First-principles data

Calculations on a slab cut parallel to the (110) plane of PtAg3Zn4 (around 8 angstroms thick, outermost silver swapped out for copper) with PBEsol yield a mean distance to the nearest neighbour of 2.576 Å, a height between the outermost atoms of 6.187 Å and a distance from a replaced site to the nearest atom of the rest of the film of 2.485 Å.
With r2SCAN, we obtain for the (100) surface of ScRuCoP2 in I-4m2 (5.7 Å film) a mean distance to the nearest neighbour of 2.334 Å, a distance between the film's outermost nuclei of 4.189 Å and a shortest distance between two atoms of 2.169 Å.
With r2SCAN, we obtain for the (11-20) face of HfZr2N in R-3m (thickness t = 8.0 Å) a mean distance to the nearest neighbour of 2.396 Å, a distance between the film's outermost nuclei of 6.393 Å and a shortest distance between two atoms of 2.085 Å.
With r2SCAN, we obtain for the (101) face of Zr4CuAs in P4/mcc (thickness t = 8.3 Å) a mean distance to the nearest neighbour of 2.712 Å, a distance between the film's outermost nuclei of 6.904 Å and a shortest distance between two atoms of 2.590 Å.
With r2SCAN, we obtain for the (110) face of TiIrCoAl in P4mm (thickness t = 8.5 Å) a mean distance to the nearest neighbour of 2.479 Å, a distance between the film's outermost nuclei of 6.642 Å and a shortest distance between two atoms of 2.332 Å.
With r2SCAN, we obtain for the (10-10) surface of CdSn3Se4 in R-3m (6.0 Å film) a mean distance to the nearest neighbour of 2.672 Å, a distance between the film's outermost nuclei of 5.602 Å and a shortest distance between two atoms of 2.547 Å.
With HSE06, we obtain for the (11-20) surface of KScSeTe in R3m (8.2 Å film) a mean distance to the nearest neighbour of 2.821 Å, a distance between the film's outermost nuclei of 6.941 Å and a shortest distance between two atoms of 2.570 Å.
With PBEsol, we obtain for a slab cut parallel to the (10-11) plane of MgZr2 (around 14 angstroms thick, outermost magnesium swapped out for indium) a mean distance to the nearest neighbour of 3.040 Å, a height between the outermost atoms of 11.41 Å and a distance from a replaced site to the nearest atom of the rest of the film of 3.151 Å.
With PBEsol, we obtain for a (010) film of CaInBr3 (about 14 Å thick, with Li for the outermost In) a mean distance to the nearest neighbour of 2.767 Å, a height between the outermost atoms of 10.88 Å and a distance from a replaced site to the nearest atom of the rest of the film of 2.511 Å.
With r2SCAN, we obtain for the (100) face of Pt4Cu3 in I4/mmm (thickness t = 6.8 Å) a mean distance to the nearest neighbour of 2.523 Å, a distance between the film's outermost nuclei of 6.112 Å and a shortest distance between two atoms of 2.399 Å.
With HSE06, we obtain for the (010) face of Cs2PbSn2Te4 in C2/m (thickness t = 6.6 Å) a mean distance to the nearest neighbour of 3.028 Å, a distance between the film's outermost nuclei of 4.682 Å and a shortest distance between two atoms of 2.679 Å.
Calculations on a slab cut parallel to the (10-11) plane of IrPd2Sn4 (thickness t ≈ 11 Å (ordered-cell indices), Pb substitution at the outermost Sn sites) with PBEsol yield a mean distance to the nearest neighbour of 2.671 Å, a height between the outermost atoms of 9.544 Å and a distance from a replaced site to the nearest atom of the rest of the film of 2.737 Å.
With r2SCAN, we obtain for the (001) face of Zr3CoSi2 in Pnma (thickness t = 10.3 Å) a mean distance to the nearest neighbour of 2.496 Å, a distance between the film's outermost nuclei of 8.932 Å and a shortest distance between two atoms of 2.257 Å.
With r2SCAN, we obtain for the (11-20) face of Ba4SiGe in R-3m (thickness t = 11.1 Å) a mean distance to the nearest neighbour of 3.319 Å, a distance between the film's outermost nuclei of 8.420 Å and a shortest distance between two atoms of 3.284 Å.
With r2SCAN, we obtain for the (100) face of Ta2Pd4Au3 in C2/m (thickness t = 8.4 Å) a mean distance to the nearest neighbour of 2.648 Å, a distance between the film's outermost nuclei of 7.248 Å and a shortest distance between two atoms of 2.533 Å.
With PBEsol, we obtain for the (100) face of LaBi2Sb2 in Cmcm (thickness t = 6.7 Å) a mean distance to the nearest neighbour of 3.136 Å, a distance between the film's outermost nuclei of 4.862 Å and a shortest distance between two atoms of 3.051 Å.
Calculations on the (100) face of Rb2MgCl2I2 in I4/mmm (thickness t = 7.6 Å) with HSE06 yield a mean distance to the nearest neighbour of 2.895 Å, a distance between the film's outermost nuclei of 5.614 Å and a shortest distance between two atoms of 2.440 Å.
With HSE06, we obtain for the (100) face of Mg2HfO4 in C2/m (thickness t = 15.8 Å) a mean distance to the nearest neighbour of 1.959 Å, a distance between the film's outermost nuclei of 13.87 Å and a shortest distance between two atoms of 1.899 Å.
Calculations on the (100) face of Cs2ZnSnTe4 in I-42m (thickness t = 4.5 Å) with HSE06 yield a mean distance to the nearest neighbour of 2.980 Å, a distance between the film's outermost nuclei of 2.765 Å and a shortest distance between two atoms of 2.737 Å.
Calculations on a slab cut parallel to the (101) plane of Pt4Ag (roughly 10 Å in thickness, a {531} face of the cubic parent, outermost platinum substituted with rhodium) with PBEsol yield a mean distance to the nearest neighbour of 2.631 Å, a height between the outermost atoms of 8.720 Å and a distance from a replaced site to the nearest atom of the rest of the film of 2.565 Å.
Calculations on the (110) surface of MgZr3Co2 in P4/mmm (8.6 Å film) with PBEsol yield a mean distance to the nearest neighbour of 2.619 Å, a distance between the film's outermost nuclei of 6.911 Å and a shortest distance between two atoms of 2.479 Å.
Calculations on the (11-20) face of V4InC2Sb in P-6m2 (thickness t = 4.6 Å) with r2SCAN yield a mean distance to the nearest neighbour of 2.142 Å, a distance between the film's outermost nuclei of 3.944 Å and a shortest distance between two atoms of 1.911 Å.
Calculations on the (010) surface of MnFe6Al5 in Cmmm (18.0 Å film) with PBEsol yield a mean distance to the nearest neighbour of 2.420 Å, a distance between the film's outermost nuclei of 16.43 Å and a shortest distance between two atoms of 2.374 Å.
With r2SCAN, we obtain for the (110) face of Ti3TaNb in C2/m (thickness t = 6.4 Å) a mean distance to the nearest neighbour of 2.687 Å, a distance between the film's outermost nuclei of 5.598 Å and a shortest distance between two atoms of 2.634 Å.
Calculations on the (11-20) face of Co4PtNi2 in R3m (thickness t = 6.4 Å) with r2SCAN yield a mean distance to the nearest neighbour of 2.376 Å, a distance between the film's outermost nuclei of 5.469 Å and a shortest distance between two atoms of 2.294 Å.
Calculations on a slab cut parallel to the (0001) plane of Sc4Ir2Si (thickness t ≈ 15 Å (ordered-cell indices), Ti substitution at the outermost Sc sites) with PBEsol yield a mean distance to the nearest neighbour of 2.659 Å, a height between the outermost atoms of 12.35 Å and a distance from a replaced site to the nearest atom of the rest of the film of 2.561 Å.
Calculations on a slab cut parallel to the (010) plane of HfIn2 (around 14 angstroms thick, outermost indium swapped out for tin) with PBEsol yield a mean distance to the nearest neighbour of 3.002 Å, a height between the outermost atoms of 11.88 Å and a distance from a replaced site to the nearest atom of the rest of the film of 3.128 Å.
Calculations on the (010) face of MgCdHg3Te5 in Imm2 (thickness t = 4.6 Å) with r2SCAN yield a mean distance to the nearest neighbour of 2.759 Å, a distance between the film's outermost nuclei of 3.216 Å and a shortest distance between two atoms of 2.736 Å.
Calculations on the (110) face of ZrRhAs in F-43m (thickness t = 10.7 Å) with r2SCAN yield a mean distance to the nearest neighbour of 2.560 Å, a distance between the film's outermost nuclei of 8.671 Å and a shortest distance between two atoms of 2.499 Å.
With r2SCAN, we obtain for the (010) face of Ba2ZnSn in P21/m (thickness t = 7.2 Å) a mean distance to the nearest neighbour of 3.163 Å, a distance between the film's outermost nuclei of 4.957 Å and a shortest distance between two atoms of 2.855 Å.
With r2SCAN, we obtain for the (010) face of Ca3Ga2Ge4 in C2/m (thickness t = 4.1 Å) a mean distance to the nearest neighbour of 2.721 Å, a distance between the film's outermost nuclei of 2.888 Å and a shortest distance between two atoms of 2.454 Å.
Calculations on the (100) surface of Ag4Al5 in P-1 (12.1 Å film) with r2SCAN yield a mean distance to the nearest neighbour of 2.718 Å, a distance between the film's outermost nuclei of 11.21 Å and a shortest distance between two atoms of 2.677 Å.